Task: estimate the LDA on r2SCAN+rVV10 geometries result for a t-HfO₂ (101) slab in vacuum (P42/nmc, 6 cation layers) (indexed on a 3.6 × 3.6 × 5.2 Å cell, with 2 H2O taken up on each face, doped with 2 La for Hf and 1 O vacancy per 45 Å² cell, dopants in the middle layers) (remark: not checked against measurements; the doped film is only metastable; sensitive to the arrangement of H; its sign can depend on which middle layer the dopants took).
Answer: change on doping in the vacuum-level step (face with the higher vacuum level before doping minus face with the lower vacuum level before doping) -0.56 eV

Task: estimate the LDA on r2SCAN+rVV10 geometries result for a free-standing (1̄11) slab of monoclinic (P21/c) ZrO₂ with 6 cation layers (with 2 H2O taken up on each face, doped with 1 Ge for Zr per 44 Å² cell, dopants in the outermost cation layer) (remark: not checked against measurements; sensitive to the arrangement of H).
Answer: change on doping in the vacuum-level step (face near the dopants minus far face) -0.47 eV